DFT results

| Compound | Space group | Method | Result |
|---|---|---|---|
| SrPt2SbAs | P4/nmm | DFT (r2SCAN) | unscreened Drude plasma energy 4.19 eV; smallest principal Drude plasma energy ħω_p 2.27 eV; energy of the lowest-lying plasmon 14.86 eV; −ε1/ε2 at 633 nm 0.49; absorptance averaged over the solar spectrum in the opaque limit 42 %; visible light transmittance of a 10 nm film 40 % |
| CaLa3Ru | Pm-3m | DFT (r2SCAN) | unscreened Drude plasma energy 2.95 eV; energy of the lowest-lying plasmon 9.92 eV; −ε1/ε2 at 633 nm 0.05; absorptance averaged over the solar spectrum in the opaque limit 41 %; visible light transmittance of a 10 nm film 30 %; interband ε2 averaged over 800–2500 nm 37 |
| YPd₄Zn₂Al | R3̄m | DFT (r2SCAN) | unscreened Drude plasma energy 6.04 eV; smallest principal Drude plasma energy ħω_p 4.87 eV; energy of the lowest-lying plasmon 12.57 eV; −ε1/ε2 at 633 nm 0.86; absorptance averaged over the solar spectrum in the opaque limit 32 %; visible light transmittance of a 10 nm film 42 % |
| PdGe₃Te₄ | Imm2 | r2SCAN+rVV10 | unscreened Drude plasma energy 4.37 eV; smallest principal Drude plasma energy ħω_p 3.64 eV; energy of the lowest-lying plasmon 17.32 eV; −ε1/ε2 at 633 nm 0.64; absorptance averaged over the solar spectrum in the opaque limit 27 %; visible light transmittance of a 10 nm film 13 % |
| Zr₅Zn₃ | P4/mmm | DFT (r2SCAN) | unscreened Drude plasma energy 3.27 eV; smallest principal Drude plasma energy ħω_p 2.01 eV; energy of the lowest-lying plasmon 15.52 eV; absorptance averaged over the solar spectrum in the opaque limit 43 %; visible light transmittance of a 10 nm film 18 %; bandwidth of hyperbolic dispersion 0.00 eV |
| La2Mg4RuPd | Amm2 | DFT (r2SCAN) | unscreened Drude plasma energy 2.89 eV; smallest principal Drude plasma energy ħω_p 2.00 eV; energy of the lowest-lying plasmon 10.94 eV; −ε1/ε2 at 633 nm 0.19; absorptance averaged over the solar spectrum in the opaque limit 40 %; visible light transmittance of a 10 nm film 27 % |
| Hf₃Cu₂Al₃ | Cmcm | DFT (r2SCAN) | unscreened Drude plasma energy 3.16 eV; smallest principal Drude plasma energy ħω_p 2.90 eV; energy of the lowest-lying plasmon 16.40 eV; −ε1/ε2 at 633 nm 0.19; absorptance averaged over the solar spectrum in the opaque limit 44 %; visible light transmittance of a 10 nm film 34 % |
| Ba₃In₂Si₂ | Immm | DFT (r2SCAN) | unscreened Drude plasma energy 2.09 eV; smallest principal Drude plasma energy ħω_p 0.68 eV; energy of the lowest-lying plasmon 10.29 eV; threshold photon energy ħω_ib for interband absorption 0.31 eV; absorptance averaged over the solar spectrum in the opaque limit 59 %; visible light transmittance of a 10 nm film 30 % |
| Sr₂InBi₄ | P4̄m2 | r2SCAN+rVV10 | unscreened Drude plasma energy 3.93 eV; smallest principal Drude plasma energy ħω_p 0.89 eV; energy of the lowest-lying plasmon 1.91 eV; above-plasmon transparency window width 0.00 eV; absorptance averaged over the solar spectrum in the opaque limit 46 %; visible light transmittance of a 10 nm film 41 % |
| NdPdSb | P63/mmc | DFT (r2SCAN) | unscreened Drude plasma energy 1.86 eV; smallest principal Drude plasma energy ħω_p 1.22 eV; energy of the lowest-lying plasmon 13.32 eV; absorptance averaged over the solar spectrum in the opaque limit 51 %; visible light transmittance of a 10 nm film 31 %; bandwidth of hyperbolic dispersion 0.10 eV |
| ScGaSi | Cmcm | DFT (r2SCAN) | unscreened Drude plasma energy 5.52 eV; smallest principal Drude plasma energy ħω_p 4.06 eV; energy of the lowest-lying plasmon 15.91 eV; absorptance averaged over the solar spectrum in the opaque limit 36 %; visible light transmittance of a 10 nm film 20 %; bandwidth of hyperbolic dispersion 0.00 eV |
| Ca₂LaRhPt₂Pb₃ | Amm2 | DFT (r2SCAN) | unscreened Drude plasma energy 3.04 eV; smallest principal Drude plasma energy ħω_p 2.84 eV; energy of the lowest-lying plasmon 13.09 eV; absorptance averaged over the solar spectrum in the opaque limit 47 %; visible light transmittance of a 10 nm film 24 %; bandwidth of hyperbolic dispersion 0.00 eV |
| Zr₂PtCu | P2₁/m | DFT (r2SCAN) | unscreened Drude plasma energy 2.99 eV; smallest principal Drude plasma energy ħω_p 2.73 eV; energy of the lowest-lying plasmon 14.96 eV; −ε1/ε2 at 633 nm 0.26; absorptance averaged over the solar spectrum in the opaque limit 43 %; visible light transmittance of a 10 nm film 30 % |
| BaAu₂Al | P6₃/mmc | DFT (r2SCAN) | unscreened Drude plasma energy 5.32 eV; smallest principal Drude plasma energy ħω_p 2.26 eV; energy of the lowest-lying plasmon 7.99 eV; −ε1/ε2 at 633 nm 0.49; absorptance averaged over the solar spectrum in the opaque limit 38 %; visible light transmittance of a 10 nm film 45 % |
| Zr2CSb | P63/mmc | DFT (r2SCAN) | unscreened Drude plasma energy 4.87 eV; smallest principal Drude plasma energy ħω_p 4.16 eV; energy of the lowest-lying plasmon 18.20 eV; −ε1/ε2 at 633 nm 0.28; absorptance averaged over the solar spectrum in the opaque limit 43 %; visible light transmittance of a 10 nm film 33 % |
| Fe₂Pt | Fd3̄m | DFT (r2SCAN) | unscreened Drude plasma energy 5.50 eV; absorptance averaged over the solar spectrum in the opaque limit 41 %; visible light transmittance of a 10 nm film 19 %; interband ε2 averaged over 800–2500 nm 24 |
| Mg₇In₂Ga₂ | C2/m | DFT (r2SCAN) | unscreened Drude plasma energy 5.32 eV; smallest principal Drude plasma energy ħω_p 4.81 eV; energy of the lowest-lying plasmon 11.82 eV; −ε1/ε2 at 633 nm 1.3; absorptance averaged over the solar spectrum in the opaque limit 18 %; visible light transmittance of a 10 nm film 15 % |
| PuSe | R3̄m | DFT (r2SCAN) | unscreened Drude plasma energy 0.97 eV; smallest principal Drude plasma energy ħω_p 0.54 eV; energy of the lowest-lying plasmon 12.77 eV; −ε1/ε2 at 633 nm 0.18; absorptance averaged over the solar spectrum in the opaque limit 54 %; visible light transmittance of a 10 nm film 55 % |
| Y₇Ir₂Se₂ | Imm2 | DFT (r2SCAN) | unscreened Drude plasma energy 1.45 eV; smallest principal Drude plasma energy ħω_p 0.90 eV; energy of the lowest-lying plasmon 14.73 eV; absorptance averaged over the solar spectrum in the opaque limit 52 %; visible light transmittance of a 10 nm film 42 %; bandwidth of hyperbolic dispersion 0.00 eV |
| Sc₂SeBr₂ | R3̄m | r2SCAN+rVV10 | unscreened Drude plasma energy 3.13 eV; smallest principal Drude plasma energy ħω_p 0.33 eV; energy of the lowest-lying plasmon 2.47 eV; above-plasmon transparency window width 2.14 eV; −ε1/ε2 at 633 nm 0.13; absorptance averaged over the solar spectrum in the opaque limit 50 % |
| Ca₂Pd₁₇ | R3̄m | DFT (r2SCAN) | unscreened Drude plasma energy 2.85 eV; smallest principal Drude plasma energy ħω_p 2.75 eV; energy of the lowest-lying plasmon 7.68 eV; −ε1/ε2 at 633 nm 0.54; absorptance averaged over the solar spectrum in the opaque limit 33 %; visible light transmittance of a 10 nm film 26 % |
| Y₂GaSe | R3̄m | DFT (r2SCAN) | unscreened Drude plasma energy 3.60 eV; smallest principal Drude plasma energy ħω_p 2.56 eV; energy of the lowest-lying plasmon 15.05 eV; threshold photon energy ħω_ib for interband absorption 0.36 eV; −ε1/ε2 at 633 nm 0.19; absorptance averaged over the solar spectrum in the opaque limit 52 % |
| SrLaAuZn | P4mm | DFT (r2SCAN) | unscreened Drude plasma energy 3.66 eV; smallest principal Drude plasma energy ħω_p 2.42 eV; energy of the lowest-lying plasmon 11.29 eV; −ε1/ε2 at 633 nm 0.68; absorptance averaged over the solar spectrum in the opaque limit 36 %; visible light transmittance of a 10 nm film 37 % |
| Sc₂IrPd₃Sn₄ | P4̄m2 | DFT (r2SCAN) | unscreened Drude plasma energy 3.65 eV; smallest principal Drude plasma energy ħω_p 3.26 eV; energy of the lowest-lying plasmon 13.88 eV; −ε1/ε2 at 633 nm 0.22; absorptance averaged over the solar spectrum in the opaque limit 40 %; visible light transmittance of a 10 nm film 25 % |
| Sr2CaPd2 | Immm | DFT (r2SCAN) | unscreened Drude plasma energy 3.39 eV; smallest principal Drude plasma energy ħω_p 2.94 eV; energy of the lowest-lying plasmon 5.74 eV; −ε1/ε2 at 633 nm 0.63; absorptance averaged over the solar spectrum in the opaque limit 45 %; visible light transmittance of a 10 nm film 48 % |
| LaNiAu | C2/m | DFT (r2SCAN) | unscreened Drude plasma energy 3.23 eV; smallest principal Drude plasma energy ħω_p 3.09 eV; energy of the lowest-lying plasmon 11.57 eV; −ε1/ε2 at 633 nm 0.11; absorptance averaged over the solar spectrum in the opaque limit 43 %; visible light transmittance of a 10 nm film 27 % |
| LaSn2Sb | P4/mmm | r2SCAN+rVV10 | unscreened Drude plasma energy 7.19 eV; smallest principal Drude plasma energy ħω_p 6.49 eV; energy of the lowest-lying plasmon 13.81 eV; −ε1/ε2 at 633 nm 0.69; absorptance averaged over the solar spectrum in the opaque limit 26 %; visible light transmittance of a 10 nm film 21 % |
| Cs₂NaCaF₆ | Fm3̄m | DFT (r2SCAN) | unscreened Drude plasma energy 0.94 eV; energy of the lowest-lying plasmon 1.04 eV; above-plasmon transparency window width 8.78 eV; absorptance averaged over the solar spectrum in the opaque limit 90 %; visible light transmittance of a 10 nm film 100 %; interband ε2 averaged over 800–2500 nm 0.51 |
| Hf3Zr2Pt2 | C2/m | DFT (r2SCAN) | unscreened Drude plasma energy 2.90 eV; smallest principal Drude plasma energy ħω_p 2.34 eV; energy of the lowest-lying plasmon 14.92 eV; −ε1/ε2 at 633 nm 0.03; absorptance averaged over the solar spectrum in the opaque limit 42 %; visible light transmittance of a 10 nm film 22 % |
| SrMg2Pt | Cmcm | DFT (r2SCAN) | unscreened Drude plasma energy 4.28 eV; smallest principal Drude plasma energy ħω_p 3.48 eV; energy of the lowest-lying plasmon 7.48 eV; −ε1/ε2 at 633 nm 0.96; absorptance averaged over the solar spectrum in the opaque limit 34 %; visible light transmittance of a 10 nm film 41 % |
| GaSn₂Bi | P4/mmm | r2SCAN+rVV10 | unscreened Drude plasma energy 8.12 eV; smallest principal Drude plasma energy ħω_p 7.69 eV; energy of the lowest-lying plasmon 13.29 eV; −ε1/ε2 at 633 nm 1.2; absorptance averaged over the solar spectrum in the opaque limit 16 %; visible light transmittance of a 10 nm film 12 % |
| ScRhSn2 | Cmcm | DFT (r2SCAN) | unscreened Drude plasma energy 3.62 eV; smallest principal Drude plasma energy ħω_p 3.12 eV; energy of the lowest-lying plasmon 14.84 eV; absorptance averaged over the solar spectrum in the opaque limit 47 %; visible light transmittance of a 10 nm film 26 %; bandwidth of hyperbolic dispersion 0.00 eV |